Calculated properties

NaAgGa₂O₄ (space group I4̄, #82) by r2SCAN+rVV10 -> calculated density 5.31 g/cm3, energy relative to competing phases 65 meV per atom, atomisation energy per atom 4.44 eV atom⁻¹
TlSn2SbO8 (space group Imm2) by r2SCAN+rVV10 -> V/N 12.5 Å³/atom